DFT results

r2SCAN predicts that OsSi₇ (R3̄, No. 148) has a formation energy of 0.02 eV per atom.